pristine AlN (101̄0) facet, surface Al atom (bonded to 3 N, and to C of the adsorbate; 0.2 Å above the adsorbate-free surface's top heavy atom) beside reacted SiHMe3 (split into C2H7Si (on Al and N) and CH3 (on Al)), θ = 1.08 nm⁻² by HSE06 ΔSCF on r2SCAN+rVV10 geometries (remark: its lab check passed, but had no case like this; other products may be lower) -> core-level Al 2p3/2 binding-energy shift (relative to the substrate's own line) 0.40 eV
bare (0001) surface of α-Al₂O₃, surface Al atom (bonded to 3 O, and to Ru of the adsorbate; 0.5 Å above the adsorbate-free surface's top heavy atom) beside intact adsorbed RuCp2, θ = 0.73 nm⁻² by HSE06 ΔSCF on r2SCAN+rVV10 geometries (remark: its lab check passed, but had no case like this) -> core-level Al 2p3/2 binding-energy shift (relative to the substrate's own line) -0.33 eV
pristine RuAl (110) facet, surface Al atom (bonded to 6 Ru and 4 Al, and to Ru of the adsorbate; level with the adsorbate-free surface's top heavy atom; one of 2 alike) beside intact adsorbed (2,4-dimethylpentadienyl)(ethylcyclopentadienyl)ruthenium, θ = 1.00 nm⁻² by RPBE ΔSCF on r2SCAN+rVV10 geometries (remark: its lab check passed, but had no case like this; partly dissociated, with a bond stretched by over 18%) -> core-level Al 2p3/2 binding-energy shift (relative to the substrate's own line) 0.08 eV
pristine NiAl (110) facet, Al atom (bonded to 2 C, and to 2 Ni of the surface) of intact adsorbed AlHMe2, θ = 1.08 nm⁻² by PBEsol ΔSCF on r2SCAN+rVV10 geometries (remark: not checked against measurements; partly dissociated, with a bond stretched by over 18%) -> core-level Al 2p3/2 binding-energy shift (relative to Al bonded to H and 2 C in gaseous AlHMe2, after adding the adsorbate-free surface's work function) -2.68 eV
(101) face of alpha-cristobalite SiO₂ carrying 4.9 hydroxyls per square nanometre as single silanols, Al atom (in C3H9Al; bonded to 3 C, and to O of the surface) of the adsorbed product of the step O-SiMe3* + Al2Me6 → O-Al2Me5* + SiMe4 (earlier: SiMe3(NMe2) binds at O-H and loses NMe2 as HNMe2), θ = 0.61 nm⁻² by HSE06 ΔSCF on r2SCAN+rVV10 geometries (remark: not checked against measurements; the product may have lower forms) -> core-level Al 2p3/2 binding-energy shift (relative to Al bonded to 4 C in gaseous Al2Me6) -0.13 eV